DFT results

| crystal | space group | system | functional | remark | result |
|---|---|---|---|---|---|
| Ba3CaRh2O9 | P-3m1 | Ni substituting for Rh, 1 in 4 | DFT-HSE06 | doubtful: the cell isn't fully relaxed | density of states within about 0.4 eV of the Fermi level 0.102 states/eV per atom; spin polarisation near the Fermi level -99.98 %; net spin moment of the cell 7 μB; largest spin moment on one atom 1.401 μB |
| Ba3SiO | Pnma | (001) surface, 11.1 Å film | HISS | - | ionization potential 1.8 eV |
| Hf2Ti2VSe10 | C2/m | - | HSE06+D3(BJ) | - | calculated band gap 0.0 eV |
| tetragonal RhPt₈ | I4/mmm | Ag-on-Pt substitution (next to 11 Pt and 1 Rh), 1 out of 24 | BEEF-vdW | doubtful: the average over energy may be far from the value at the Fermi level itself, and can even change the other way | density of states within about 0.4 eV of the Fermi level 1.631 states/eV per atom |
| Ga2Al2AsSb3 | Pm | neutral Ga vacancy (site 2 of 4), 32-atom cell, from the pure elements | MACE-MPA-0 (machine-learned potential) | - | formation energy 1.6 eV |
| TiNb14Al | P4/mmm | neutral Nb vacancy (site 3 of 5), 32-atom cell, from the pure elements | MS1 | doubtful: it includes the strain energy of another functional's geometry | formation energy 3.1 eV |
| Sr2Au2Sb | C2/m | neutral Sb-on-Au antisite, 30-atom cell | DFT-PBEsol | doubtful: it relaxed to a cell whose proportions differ from the given one's by over 8% | density of states within about 0.4 eV of the Fermi level 0.447 states/eV per atom |
| CoPd3 | P4/mmm | Zn substituting for Pd (next to 12 Pd), 1 in 24 | DFT-r2SCAN | doubtful: the cells may be in different spin or electronic states, so their differences needn't come from the stated change | density of states within about 0.4 eV of the Fermi level 0.853 states/eV per atom; spin polarisation near the Fermi level -53.90 %; net spin moment of the cell 23.9 μB; largest spin moment on one atom 2.321 μB |
| orthorhombic La₃Mn₂N₅ | Immm | (010) face, 3.7 Å thick | DFT-PBEsol | not the ground state | density of states within about 0.2 eV of the Fermi level 0.420 states/eV per atom; spin polarisation near the Fermi level 49.37 %; largest spin moment on one atom 2.050 μB |
| monoclinic Y₅ZrN₆ | C2/m | O-on-N substitution (site 1 of 2), 1 out of 18 | DFT-r2SCAN | - | substitution energy -2.5 eV |
| MgCo4Ge6 | I-42m | (001) surface, 8.6 Å film | DFT-r2SCAN | - | surface energy 1.5 J/m2 |
| Zn2SnSe3S | Cm | - | SOGGA11 | - | reflectance at 589 nm 22.54 %; refractive index at 589 nm 2.772; extinction coefficient at 589 nm 0.294; refractive index at 193 nm 2.143; extinction coefficient at 193 nm 1.536 |